Simulation summary

r2SCAN+rVV10 predicts that a loss peak (mostly the Si-H stretch of SiH2 bonded to two Ge; the higher in wavenumber of 2 such) in the infrared difference spectrum (after less before, reacting groups only, field normal to the surface, 20 cm-1 line width) of the step H* + H* → H2(g) (with both atoms from the first of two neighbouring top atoms that aren't dimerised (SiH-H and SiH-H); each site atom also has an outer H) on H-covered Ge(001)-2×1, with its top layer of Si (2.6 nm² cell) (remark: the product may have lower forms) has a harmonic wavenumber of 2202 cm-1. HSE06 at r2SCAN's lattice gives a germanium dopant on a silicon site adjacent to interstitial hydrogen in α-quartz silicon(IV) oxide (charge -1, C1 symmetry, local vibrational mode: the highest of 2, mainly a stretch of O-H) (remark: the structure may be metastable in r2SCAN; rough, as the stretch pulls hard on its neighbours) a harmonic wavenumber of 3386 cm-1. r²SCAN gives C on Si's site next to P on Si's site in β-Si3N4 (P63/m) (charge -1, C1 symmetry, local vibrational mode: the highest of 5, mainly a stretch of N-P) a harmonic wavenumber of 1308 cm-1 and a harmonic wavenumber (¹⁵N in place of ¹⁴N at an N 1.54 Å from the defect's P) of 1274 cm-1. rev-vdW-DF2 gives the band of the antisymmetric C-H stretch of CH3 bonded to Al and Si (one mode per cell) at the reacting site after the step SiMe3(NMe2) → SiMe3* + NMe2* on bare AlN(10-10) (0.9 nm² cell) (remark: the product may have lower forms) a harmonic wavenumber of 2919 cm-1. rev-vdW-DF2 predicts that the band of the antisymmetric N-C stretch of CH3 bonded to N (mixed with the skeletal bend at Hf bonded to three N and three Ru; one mode per cell) at the reacting site after the step Hf(NMe2)4 → Hf(NMe2)3* + NMe2* on bare ruthenium (0001) substrate (1.0 nm² cell) (remark: such values missed their lab check in r2SCAN+rVV10; the product may have lower forms) has a harmonic wavenumber of 1145 cm-1. HSE06 at r2SCAN's lattice predicts that a lutetium dopant on a hafnium site adjacent to a silicon dopant on a hafnium site in monoclinic hafnium dioxide (charge -1, C1 symmetry, local vibrational mode: the highest of 2, mainly a stretch of O-Si) (remark: its lab check passed, but had no case like this) has a harmonic wavenumber of 965 cm-1. PBEsol at r2SCAN's lattice gives Pt on Si's site next to interstitial H in diamond cubic Si (Fd-3m) (charge -1, C1 but nearly Cs symmetry, local vibrational mode: the 2nd highest of 3, a bend or wag of H across its bond to Pt) (remark: the ground state's spin is unsure) a harmonic wavenumber (64-site cell, one k-point) of 611 cm-1. r²SCAN gives Si on C's site next to a vacancy of C in 4H-SiC (P63mc) (4H polytype, charge 0, C1 symmetry, local vibrational mode: the 2nd highest of 2, in a phonon gap) (remark: its lab check passed, but had no case like this) a harmonic wavenumber of 650 cm-1. HSE06 at r2SCAN's lattice gives a carbon dopant on an aluminum site adjacent to a silicon dopant on an aluminum site in sapphire (aluminium oxide) (charge 0, C3 symmetry, local vibrational mode: the only one) (remark: its lab check passed, but had no case like this) a harmonic wavenumber of 1009 cm-1. ωB97X-D3(BJ) predicts that gaseous Zr(OH)⁺ (triplet, cation of: hydroxozirconium) has a harmonic wavenumber (mode 1 of 4 in ascending order) of 450 cm-1, a harmonic wavenumber (mode 2 of 4 in ascending order) of 460 cm-1, a harmonic wavenumber (mode 3 of 4 in ascending order) of 824 cm-1 and a harmonic wavenumber (mode 4 of 4 in ascending order) of 3870 cm-1. r²SCAN predicts that Mg on Ga's site next to interstitial H in wurtzite GaN (P63mc) (charge 0, Cs symmetry, local vibrational mode: the 3rd highest of 4, a bend or wag of H across its bond to N) has a harmonic wavenumber of 995 cm-1.